With r2SCAN meta-GGA, we obtain for InCu2Y2 (space group Cmmm, no. 65) a ΔEf of -0.43 eV per atom.

With r2SCAN meta-GGA, we obtain for InYTeO6 (space group P321, no. 150) a ΔEf of -2.20 eV per atom.

With DFT-LDA, we obtain for PdSb5 (space group P-3m1, no. 164) a ΔEf of -0.09 eV per atom.

Calculations on AuSbO3 (space group C2/m, no. 12) with r2SCAN+rVV10 yield a ΔEf of -1.00 eV per atom.